Task: estimate the DFT-r2SCAN result for hexagonal BiPd2Sb [#187].
Answer: resistivity times mean free path along worst axis 10.9 ×10⁻¹⁶ Ω m²

Task: estimate the DFT-r2SCAN result for Hf2Zn [I4/mmm].
Answer: resistivity times mean free path along worst axis 21.0 ×10⁻¹⁶ Ω m²